Crystal & Symmetry & System & Method & Result \\
\hline
cubic Rb₂NaSnF₆ & Fm3̄m & - & r2SCAN & density 4.18 g cm⁻³; cohesive energy 3.92 eV atom⁻¹ \\
orthorhombic MgZnTe₂ & Pmc2₁ & - & HSEsol & net magnetization 0.00 μB per atom \\
orthorhombic VCrB & Cmcm & - & PBE & bulk modulus B0 264 GPa \\
CaEu2WO6 & R-3 & - & r²SCAN+rVV10 & maximum on-site magnetic moment 6.60 μ_B; saturation magnetization 1.21 T; magnetic energy difference ΔE = E_other − EFM (lowest-energy other order) 2 meV per magnetic atom \\
orthorhombic Fe₈Rh₃Al & Imm2 & - & r2SCAN & maximum on-site magnetic moment 3.11 μ_B; saturation magnetization 1.89 T; unsigned degree of spin polarisation at EF 58 %; magnetic energy difference ΔE = E_other − EFM (lowest-energy other order) 135 meV per magnetic atom \\
monoclinic CH₃PCl₃ & Cm & - & r²SCAN+D4 & net magnetization 0.00 μB per atom \\
tetragonal Cs₅KAu₄ & I4/m & - & PBE & net magnetization 0.00 μB per atom \\
monoclinic Cd₂Mn₃O₈ & C2/m & transition: Curie & r²SCAN+U fit to orders & Curie–Weiss temperature ΘCW from exchange parameters fitted to magnetic orderings 94 K; magnon bandwidth from energy mapping 28 meV; Dsw (energy-mapping method) 14 meV Å² \\